At the HSE06 ΔSCF on r²SCAN geometries level, a complex of interstitial copper and tin on the hafnium site in monoclinic hafnia [P2_1/c] (charge +3, atom: Sn with 7 O at 2.03 to 2.39 Å, part of the defect) (remark: such values missed their lab check, which had only other elements) shows a Sn 3d core-level shift with respect to Sn_Hf in the 0 charge state of 0.74 eV.

According to HSE06 ΔSCF on r²SCAN geometries, a complex of zinc on the indium site and tin on the indium site in bixbyite indium(III) oxide [Ia-3] (charge 0, on the In site with 6 O at 2.13 to 2.23 Å and the In site with 6 O at 2.18 Å, atom: Sn with 6 O at 2.05 to 2.11 Å, part of the defect) (remark: such values missed their lab check, which had only other elements) has a Sn 3d core-level shift with respect to Sn_In in the +1 charge state of -0.51 eV.